## amorphous InGaZnO_x (In/Ga/Zn molar ratio 3/2/1), O atom (bonded to 1 In and 2 Ga; 3.98 Å from the defect) at an O vacancy holding one H (charge -1; as H on metal; the missing O was bonded to 1 In, 1 Ga and 1 Zn; nearest metals Zn at 1.9 Å, Ga at 1.9 Å, In at 2.2 Å, Ga at 3.2 Å and In at 3.7 Å)
LAK on r2SCAN geometries results
remark: such values missed their lab check; a learned potential made the glass; metals trap two of the electrons, and in HSE06 such forms are almost never as stable as charge +1
¹⁷O quadrupolar coupling constant C_Q: 4.30 MHz

## amorphous In-Ga-O with In:Ga = 1:2, O atom (bonded to 1 In and 2 Ga; 2.70 Å from the defect) at an O vacancy holding one H (charge +1; as H on metal; the missing O was bonded to 3 Ga; nearest metals Ga at 1.9 Å, Ga at 1.9 Å, Ga at 2.6 Å, In at 3.2 Å and Ga at 3.3 Å)
LAK on r2SCAN geometries results
remark: such values missed their lab check; a learned potential made the glass
¹⁷O quadrupolar coupling constant C_Q: 4.34 MHz

## amorphous In-Ga-O with In:Ga = 1:1, O atom (of a hydroxyl; neighbours Ga at 1.94 Å (which has 5 O), In at 2.32 Å (6 O), In at 2.59 Å (5 O); H at 0.970 Å; 0.97 Å from the defect) at interstitial H (charge -1; as a hydroxyl; nearest metals Ga at 2.3 Å, Ga at 2.6 Å, In at 2.6 Å, In at 2.9 Å and Ga at 3.1 Å)
r²SCAN results
remark: such values missed their lab check; a learned potential made the glass; metals trap two of the electrons, and in HSE06 such forms are almost never as stable as charge +1; includes a lasting rearrangement of the glass
¹⁷O quadrupolar coupling constant C_Q: -6.15 MHz
EFG asymmetry parameter η: 0.23

## amorphous InGaZnO_x (In/Ga/Zn molar ratio 2/1/3), O atom (bonded to 2 In and 2 Zn at 2.00 to 2.18 Å), defect-free, quenched sample 6
r2SCAN with semicore states results
remark: such values missed their lab check; a learned potential made the glass
¹⁷O quadrupolar coupling constant C_Q: 1.75 MHz